First-principles data

* Sr4SnSi2GeO12 (#1): PBEsol longitudinal acoustic velocity (polycrystalline average) 4.974 km s⁻¹, S-wave velocity of the polycrystalline material 2.773 km s⁻¹, Debye temperature Θ_D from the average sound velocity 374.3 K
* ScRhSe (F-43m): MACE-MPA-0 (machine-learned potential) longitudinal acoustic velocity (polycrystalline average) 4.975 km s⁻¹, S-wave velocity of the polycrystalline material 2.221 km s⁻¹, Debye temperature Θ_D from the average sound velocity 279.4 K
* HfMnCoRh (#216): PET-OMat-S (machine-learned potential) longitudinal acoustic velocity (polycrystalline average) 4.634 km s⁻¹, S-wave velocity of the polycrystalline material 2.433 km s⁻¹, Debye temperature Θ_D from the average sound velocity 329.3 K
* MgCdSi2Sb2P2 (#5): PBEsol longitudinal acoustic velocity (polycrystalline average) 4.752 km s⁻¹, S-wave velocity of the polycrystalline material 2.529 km s⁻¹, Debye temperature Θ_D from the average sound velocity 288.4 K
* Y4Zr2CN5 (#12): PBEsol longitudinal acoustic velocity (polycrystalline average) 7.718 km s⁻¹, S-wave velocity of the polycrystalline material 4.689 km s⁻¹, Debye temperature Θ_D from the average sound velocity 646.6 K
* MgHgZn2Te3Se (#8): HSE06 longitudinal acoustic velocity (polycrystalline average) 3.536 km s⁻¹, S-wave velocity of the polycrystalline material 1.838 km s⁻¹, Debye temperature Θ_D from the average sound velocity 197.1 K
* NbNi5 (#216): PET-OMat-S (machine-learned potential) longitudinal acoustic velocity (polycrystalline average) 6.118 km s⁻¹, S-wave velocity of the polycrystalline material 3.307 km s⁻¹, Debye temperature Θ_D from the average sound velocity 480.9 K
* Hf4BN3 (#221): PET-OMAD-S (machine-learned potential) longitudinal acoustic velocity (polycrystalline average) 5.787 km s⁻¹, S-wave velocity of the polycrystalline material 3.454 km s⁻¹, Debye temperature Θ_D from the average sound velocity 498.6 K
* La2Au3Zn (Pmm2): PBEsol longitudinal acoustic velocity (polycrystalline average) 3.149 km s⁻¹, S-wave velocity of the polycrystalline material 1.443 km s⁻¹, Debye temperature Θ_D from the average sound velocity 170.5 K
* Mg2Cu2Al (Immm): PBEsol longitudinal acoustic velocity (polycrystalline average) 5.673 km s⁻¹, S-wave velocity of the polycrystalline material 3.180 km s⁻¹, Debye temperature Θ_D from the average sound velocity 417.3 K
* Ni3Ag2AuIn6 (#148): PBEsol longitudinal acoustic velocity (polycrystalline average) 3.724 km s⁻¹, S-wave velocity of the polycrystalline material 1.684 km s⁻¹, Debye temperature Θ_D from the average sound velocity 210.4 K
* FeIrNi (#107): PBEsol longitudinal acoustic velocity (polycrystalline average) 5.441 km s⁻¹, S-wave velocity of the polycrystalline material 3.007 km s⁻¹, Debye temperature Θ_D from the average sound velocity 436.4 K
* Cu3GeN (#221): PET-MAD-S 1.6 (machine-learned potential) longitudinal acoustic velocity (polycrystalline average) 4.470 km s⁻¹, S-wave velocity of the polycrystalline material 1.602 km s⁻¹, Debye temperature Θ_D from the average sound velocity 236.3 K
* Co4P4Se3S (R3): PBEsol longitudinal acoustic velocity (polycrystalline average) 7.197 km s⁻¹, S-wave velocity of the polycrystalline material 4.414 km s⁻¹, Debye temperature Θ_D from the average sound velocity 606.0 K
* Mn6Zn2CN (Fm-3m): PBEsol longitudinal acoustic velocity (polycrystalline average) 7.027 km s⁻¹, S-wave velocity of the polycrystalline material 3.948 km s⁻¹, Debye temperature Θ_D from the average sound velocity 596.6 K
* MgAg5 (#216): MACE-MPA-0 (machine-learned potential) longitudinal acoustic velocity (polycrystalline average) 3.556 km s⁻¹, S-wave velocity of the polycrystalline material 1.718 km s⁻¹, Debye temperature Θ_D from the average sound velocity 212.9 K
* CaPdAu (#74): PBEsol longitudinal acoustic velocity (polycrystalline average) 4.083 km s⁻¹, S-wave velocity of the polycrystalline material 2.104 km s⁻¹, Debye temperature Θ_D from the average sound velocity 261.1 K
* NbV4Ge (#65): PBEsol longitudinal acoustic velocity (polycrystalline average) 5.878 km s⁻¹, S-wave velocity of the polycrystalline material 2.507 km s⁻¹, Debye temperature Θ_D from the average sound velocity 350.2 K
* Pd2Ni (#139): PBEsol longitudinal acoustic velocity (polycrystalline average) 5.218 km s⁻¹, S-wave velocity of the polycrystalline material 2.593 km s⁻¹, Debye temperature Θ_D from the average sound velocity 365.8 K
* HfNbVN3 (#8): PBEsol longitudinal acoustic velocity (polycrystalline average) 7.472 km s⁻¹, S-wave velocity of the polycrystalline material 4.344 km s⁻¹, Debye temperature Θ_D from the average sound velocity 659.5 K
* LiPtIn2 (#225): PET-OMAD-S (machine-learned potential) longitudinal acoustic velocity (polycrystalline average) 3.553 km s⁻¹, S-wave velocity of the polycrystalline material 1.630 km s⁻¹, Debye temperature Θ_D from the average sound velocity 211.6 K
* NbCuAg (#194): HSE06 longitudinal acoustic velocity (polycrystalline average) 5.159 km s⁻¹, S-wave velocity of the polycrystalline material 2.787 km s⁻¹, Debye temperature Θ_D from the average sound velocity 372.5 K
* CoNi2Ag (#166): PBEsol longitudinal acoustic velocity (polycrystalline average) 5.382 km s⁻¹, S-wave velocity of the polycrystalline material 2.723 km s⁻¹, Debye temperature Θ_D from the average sound velocity 396.0 K
* Mg2SnGeAs3P (#1): PBEsol longitudinal acoustic velocity (polycrystalline average) 4.665 km s⁻¹, S-wave velocity of the polycrystalline material 2.440 km s⁻¹, Debye temperature Θ_D from the average sound velocity 276.7 K